Calculated properties

At the HSE06-D3(BJ)//r2SCAN+rVV10 level, the etch step (*Ge)2(*SiH)Ge• + HCl(g) → (*Ge)2(*SiH)GeCl + H(g) (the dangling bond taking Cl from HCl) on (100) surface of Si0.5Ge0.5 in the 2×1 reconstruction with one H at each end of every dimer (1.22 nm² cell) (remark: this method missed its lab check on barriers; one random arrangement of the alloy; semilocal DFT tends to lower or remove radicals' barriers) shows an E_act (adsorbed reactants → TS) of 1.14 eV, a relative TS energy (separated reactants = 0) of 0.88 eV, a reverse barrier height measured from the adsorbed product state of 0.15 eV and an effective barrier (largest energy rise from an earlier to a later state along the pathway, including desorption) of 1.14 eV.
At the RPBE//r2SCAN+rVV10 level, the reaction Ti(NMe2)4 → Ti(NMe2)3* + NMe2* (dissociative adsorption) on bare Cu(110) facet (1.08 nm² cell) (remark: r2SCAN+rVV10 missed its lab check on barriers; a structure isn't fully relaxed; crowded by its periodic images) shows a barrier height referenced to the adsorbed state of 0.75 eV, a saddle-point energy relative to the separated reactants of 2.10 eV, a ΔE‡_rev of 0.50 eV and a ΔE‡_overall, largest rise from any state to a subsequent one of 2.10 eV.
According to rev-vdW-DF2//r2SCAN+rVV10, the reaction GeH3SiH3(g) → GeH3* + SiH3* (dissociative adsorption) at the two atoms of one dimer (bare Si and bare Si) on otherwise chlorine-terminated Si(001)-2×1 surface (2.36 nm² cell) (remark: r2SCAN+rVV10 missed its lab check on barriers; a lower path may exist) has an E_act (adsorbed reactants → TS) of 0.88 eV, a relative energy of the TS (separated reactants = 0) of 0.07 eV and a barrier ΔE‡ to the back reaction of 2.54 eV.
At the RPBE//r2SCAN+rVV10 level, the reaction O-Ti(OEt)3* + H2O → O-Ti(OH)(OEt)2* + EtOH (co-reactant's ligand exchange; following O-H* + Ti(OEt)4 → O-Ti(OEt)3* + EtOH; the grafted Ti is bonded to one O of the surface) on α-cristobalite SiO2(101) surface with 4.9 single silanol groups/nm² (1.63 nm² cell) (remark: r2SCAN+rVV10 missed its lab check on barriers) shows an E_act (adsorbed reactants → TS) of 0.51 eV, a relative energy of the TS (separated reactants = 0) of 0.22 eV, an Ea,rev (from adsorbed products) of 0.30 eV and an effective barrier with desorption included (largest climb from any state to a later one along the reaction path) of 0.51 eV.
At the rev-vdW-DF2//r2SCAN+rVV10 level, the etch step *OH + *OH → *O + H2O(g) (H2O forming from OH and a neighbouring OH; once the site has reacted with 2 HF) on bare (1-102) surface of α-Al2O3 (1.22 nm² cell) (remark: not checked against measurements; the initial surface may have a lower form) shows an energy barrier of 1.54 eV.
According to r2SCAN+rVV10, the ligand transfer Cl* + Si(CH3)3(NMe2) → NMe2* + SiCl(CH3)3, which hands NMe2 to a top Hf atom (originally bonded to 4 O and 3 Cl) on chlorinated (-111)-oriented slab of monoclinic HfO2 with 9.2 × 10¹⁴ chlorine atoms per cm² (1.31 nm² cell) (remark: this method missed its lab check on barriers; a higher saddle may lie on the way; includes the strain of a crowded layer) has an E(TS) − E(adsorbed state) of 2.74 eV, a transition-state energy vs. reactants at infinite separation of 2.25 eV and an overall activation energy with desorption included, taken as the largest climb from any state to a later one of 2.74 eV.
According to PBE0-D3(BJ) on r2SCAN+rVV10 geometries, the reaction Al-O + NH3 → Al-NH2 + H-O of one molecule with one Al-O bond in amorphous Al3O3N (at one 1.98 Å bond picked for a low transition state, with the attacked Al bonded to 4 O and 1 N, and the leaving O to 3 Al at angles of 89° and 138° to the bond) (remark: barely checked against measurements; a learned potential made the glass; other bonds change too; probably about 0.2 eV too low, to judge by coupled cluster on molecules; the search is unsure in glasses with a metal; includes the molecule's move from another atom, where it may react more easily; the attacked bond doesn't fully break; a higher saddle may lie on the way) has an ETS − E(lowest state of the molecule beside the bond) of 0.55 eV.
According to rev-vdW-DF2//r2SCAN+rVV10, the ligand transfer O* + SOBr2 → O-SOBr* + Br*, which hands Br to a top Mo atom (originally bonded to 6 O) on bare (010) surface of α-MoO3 (1.29 nm² cell) (remark: not checked against measurements; a higher saddle may lie on the way; a lower path may exist; the slab may be too thin) has an E(TS) − E(adsorbed state) of 1.61 eV, a transition-state energy vs. reactants at infinite separation of 1.31 eV, an activation barrier in the reverse direction of 0.12 eV and a max_(i<j) (Ej − Ei) along the reaction path of 1.61 eV.
At the rev-vdW-DF2//r2SCAN+rVV10 level, the etch step (*C)2(*CH)CH + H2O(g) → (*C)(*CH)CH(OH) + *CH (H2O breaking the C-C back bond) on H-terminated diamond(100)-(2×1), one H per dimer atom (1.01 nm² cell) (remark: r2SCAN+rVV10 missed its lab check on barriers) shows an E_act (adsorbed reactants → TS) of 4.93 eV, a relative TS energy (separated reactants = 0) of 4.83 eV, a backward activation energy Ea,b of 1.33 eV and an effective activation energy Ea,eff (greatest rise from any state to any later state) of 4.93 eV.
According to HSE06-D3(BJ)//r2SCAN+rVV10, the reaction H2O(g) → OH* + H* (dissociative adsorption; OH goes to the Ge atom and H to the Sn atom) at the two atoms of one dimer (bare Ge and bare Sn) on clean Ge(001) 2×1 (2.56 nm² cell) (remark: r2SCAN+rVV10 missed its lab check on barriers) has a barrier height referenced to the adsorbed state of 1.34 eV, a saddle-point energy relative to the separated reactants of 0.74 eV and a ΔE‡_rev of 1.47 eV.
According to HSE06-D3(BJ)//r2SCAN+rVV10, the etch step (*Ge)2(*GeF)GeF + HCl(g) → (*Ge)2GeClF + *GeHF (HCl breaking the Ge-Ge dimer bond) on (2×1) Ge(100) with one fluorine atom chemisorbed on each atom of the surface dimers (1.28 nm² cell) (remark: r2SCAN+rVV10 missed its lab check on barriers) has an E_act (adsorbed reactants → TS) of 1.15 eV, a relative TS energy (separated reactants = 0) of 0.86 eV, a backward activation energy Ea,b of 1.82 eV and an effective activation energy Ea,eff (greatest rise from any state to any later state) of 1.15 eV.
According to HSE06-D3(BJ)//r2SCAN+rVV10, the reaction N-H* + BF3 → N-BF2* + HF (first ligand exchange) on (0001) surface of β-Si3N4 covered with NH2 (6.0 nm⁻²) and NH (6.0 nm⁻²) (1.50 nm² cell) (remark: r2SCAN+rVV10 missed its lab check on barriers; a lower path may exist) has an E_act (adsorbed reactants → TS) of 1.74 eV, a relative energy of the TS (separated reactants = 0) of 0.29 eV and an Ea,rev (from adsorbed products) of 0.56 eV.
At the ωB97M-V//r2SCAN+rVV10 level, the ligand transfer F* + CH3COCl → Cl* + CH3COF, which hands Cl to a top Ga atom (originally bonded to 3 F and 2 O) on fluorinated β-Ga2O3(010), with 11.6 F per nm² (1.37 nm² cell) (remark: r2SCAN+rVV10 missed its lab check on barriers; a lower path may exist; the barrier may be largely the molecule's release from another site; the saddle covers only part of the step; the surface is metastable, as it has a lower form) shows an E(TS) − E(adsorbed state) of 0.31 eV and a transition-state energy vs. reactants at infinite separation of -0.89 eV.
At the ωB97M-V//r2SCAN+rVV10 level, the etch step *Ga + *AsH + HF(g) + NH3(g) → *Ga-F + *AsH-H + NH3(g) (HF splitting its H-F bond over Ga and AsH, with NH3 as the proton's relay) on GaAs(110) whose top Ga and As atoms carry one OH and one H respectively (1.35 nm² cell) (remark: not checked against measurements; the surface is metastable, as it has a lower form) shows a barrier height above an intermediate of 2.12 eV and a transition-state energy vs. reactants at infinite separation of 0.71 eV.
At the rev-vdW-DF2//r2SCAN+rVV10 level, the reaction N-AlCl2* + NH3 + NH3 → N-AlCl(NH2)* + NH3·HCl (co-reactant's ligand exchange; following N-H* + AlCl3 → N-AlCl2* + HCl; the grafted Al is bonded to one N and two NH2 of the surface) on (NH2 + H)/AlN(10-10) at a coverage of one NH2 on each surface Al and one H on each surface N (0.93 nm² cell) (remark: r2SCAN+rVV10 missed its lab check on barriers) shows an E_act (adsorbed reactants → TS) of 0.82 eV, a relative energy of the TS (separated reactants = 0) of -0.04 eV and a backward barrier from an intermediate of 0.79 eV.
According to RPBE//r2SCAN+rVV10, the reaction Bi (second layer) + Si (top layer) → Bi (top layer) + Si (second layer) (direct exchange between the top two layers; the two bonded atoms swap places directly, with no adatom or vacancy to help) on clean Si(001)-2x1 with its in-plane lattice constant changed by +3.0% (2.51 nm² cell) (remark: not checked against measurements; a bare dimer is flat rather than buckled in some state; its electronic state is in doubt; on this stretched face a flat dimer may be lower) has a reaction barrier, largest energy increase from a minimum to a saddle of 0.49 eV and a ΔE‡_rev, largest rise from a minimum to a saddle of 1.63 eV.